DFT results

At the HSE06 with spin–orbit coupling level, In0.1875Ga0.8125P/AlAs0.375P0.625 on AlAs0.3125P0.6875(001) shows a CBM of AlAs0.375P0.625 relative to In0.1875Ga0.8125P of -0.481 eV, a VBM of In0.1875Ga0.8125P relative to AlAs0.375P0.625 of 0.359 eV, a calculated E_g(In0.1875Ga0.8125P) of 2.18 eV and a calculated E_g(AlAs0.375P0.625) of 2.06 eV.

At the a dielectric-dependent hybrid with spin–orbit coupling level, K0.5Na0.5NbO3/BaSn0.5Ti0.5O3 on SrSnO3(001) (remark: this method failed a lab check: barrier for electrons) shows a CBM of BaSn0.5Ti0.5O3 relative to K0.5Na0.5NbO3 of 1.61 eV.

According to HSE06 with spin–orbit coupling, a GaAs/In0.1875Al0.5Ga0.3125As heterostructure grown on GaAs(001) has a CBM of In0.1875Al0.5Ga0.3125As relative to GaAs of 0.247 eV, a VBM of GaAs relative to In0.1875Al0.5Ga0.3125As of 0.224 eV, a calculated E_g(GaAs) of 1.30 eV and a calculated E_g(In0.1875Al0.5Ga0.3125As) of 1.78 eV.

According to HSE06 with spin–orbit coupling, a Si0.9375Ge0.0625/Si0.875Ge0.03125Sn0.09375 heterostructure grown on Si0.75Ge0.25(001) has a CBM of Si0.875Ge0.03125Sn0.09375 relative to Si0.9375Ge0.0625 of 0.0935 eV, a VBM of Si0.9375Ge0.0625 relative to Si0.875Ge0.03125Sn0.09375 of -0.269 eV, a calculated E_g(Si0.9375Ge0.0625) of 0.978 eV and a calculated E_g(Si0.875Ge0.03125Sn0.09375) of 0.802 eV.

At the HSE06 with spin–orbit coupling level, an Al0.8125Ga0.1875As0.6875P0.3125/GaAs heterostructure grown on GaAs(001) shows a CBM of GaAs relative to Al0.8125Ga0.1875As0.6875P0.3125 of -0.0355 eV, a VBM of Al0.8125Ga0.1875As0.6875P0.3125 relative to GaAs of -0.579 eV, a calculated E_g(Al0.8125Ga0.1875As0.6875P0.3125) of 1.92 eV and a calculated E_g(GaAs) of 1.30 eV.

According to HSE06 with spin–orbit coupling, a ZnO/Mg0.0625Zn0.9375O heterostructure grown on ZnO(10−10) has a CBM of Mg0.0625Zn0.9375O relative to ZnO of 0.0779 eV, a calculated E_g(ZnO) of 2.47 eV and a calculated E_g(Mg0.0625Zn0.9375O) of 2.60 eV.

According to HSE06 with spin–orbit coupling, a Mg0.375Zn0.625O/ZnO heterostructure grown on In0.375Al0.625N(0001) has a CBM of ZnO relative to Mg0.375Zn0.625O of -0.563 eV, a calculated E_g(Mg0.375Zn0.625O) of 3.34 eV and a calculated E_g(ZnO) of 2.48 eV.

At the HSE06 with spin–orbit coupling level, an In0.1875Al0.125Ga0.6875As/Al0.3125Ga0.6875As0.6875P0.3125 heterostructure grown on GaAs(001) shows a CBM of Al0.3125Ga0.6875As0.6875P0.3125 relative to In0.1875Al0.125Ga0.6875As of 0.356 eV, a VBM of In0.1875Al0.125Ga0.6875As relative to Al0.3125Ga0.6875As0.6875P0.3125 of 0.286 eV, a calculated E_g(In0.1875Al0.125Ga0.6875As) of 1.23 eV and a calculated E_g(Al0.3125Ga0.6875As0.6875P0.3125) of 1.87 eV.